Calculated properties

IGZO [P2/m], pair made of antisite Zn on the Ga sublattice and a substitutional Li impurity at the Zn site, Ga and Zn ordered in rows, charge -1, spin 1/2, about C1 symmetry, nucleus: Li with 4 O at 1.95 to 1.99 Å, part of the defect, 1.95 Å from the atom with the most spin / PBEsol on HSE06 geometries / isotropic ⁷Li hyperfine coupling a -2.65 MHz / axial ⁷Li hyperfine coupling b (A∥ = a + 2b) 2.10 MHz / quadrupole coupling eQVzz/h of ⁷Li -0.03 MHz / net spin on the atom (in its Voronoi cell) -0.004 electrons
beta-gallium oxide [C2/m], pair made of a Li interstitial defect and a substitutional Be impurity at the Ga site, charge +1, spin 1/2, on the Ga site with 4 O at a mean 1.84 Å, about Cs symmetry, nucleus: Li with 4 O at 1.78 to 1.97 Å, 1 Be at 2.34 Å and 1 Ga at 2.36 Å, part of the defect, 1.97 Å from the atom with the most spin / hybrid DFT (HSE06) / isotropic ⁷Li hyperfine coupling a -2.28 MHz / axial ⁷Li hyperfine coupling b (A∥ = a + 2b) 2.86 MHz / quadrupole coupling eQVzz/h of ⁷Li -0.17 MHz / net spin on the atom (in its Voronoi cell) -0.003 electrons / net p spin on the atom (in its PAW sphere) -0.001 electrons
aluminum nitride, pair made of a substitutional Li impurity at the Al site and a substitutional B impurity at the Al site, charge 0, spin 1, about C1 symmetry, nucleus: Li with 4 N at 1.89 to 2.33 Å, part of the defect, 2.33 Å from the atom with the most spin / hybrid DFT (HSE06) / isotropic ⁷Li hyperfine coupling a -6.61 MHz / axial ⁷Li hyperfine coupling b (A∥ = a + 2b) -1.42 MHz / quadrupole coupling eQVzz/h of ⁷Li 0.43 MHz / field-gradient asymmetry η 0.43 / net spin on the atom (in its Voronoi cell) 0.060 electrons / net s spin on the atom (in its PAW sphere) -0.001 electrons
silicon, pair made of a Li interstitial defect and substitutional Pt, charge 0, spin 1/2, about C1 symmetry, nucleus: Li with 9 Si at 2.44 to 2.76 Å and 1 Pt at 2.50 Å, part of the defect, 2.5 Å from the atom with the most spin / DD-PBE0 on HSE06 geometries (remark: the ground state is unsure) / isotropic ⁷Li hyperfine coupling a -0.17 MHz / axial ⁷Li hyperfine coupling b (A∥ = a + 2b) -0.52 MHz / quadrupole coupling eQVzz/h of ⁷Li 0.17 MHz / net spin on the atom (in its Voronoi cell) 0.015 electrons
low quartz (silica), pair made of a Li interstitial defect and a substitutional C impurity at the O site, charge 0, spin 1/2, about C1 symmetry, nucleus: Li with 4 O at 1.74 to 2.16 Å, part of the defect, 4.69 Å from the atom with the most spin / r2SCAN on HSE06 geometries / isotropic ⁷Li hyperfine coupling a -0.07 MHz / axial ⁷Li hyperfine coupling b (A∥ = a + 2b) 0.26 MHz / quadrupole coupling eQVzz/h of ⁷Li 0.28 MHz / net spin on the atom (in its Voronoi cell) 0.000 electrons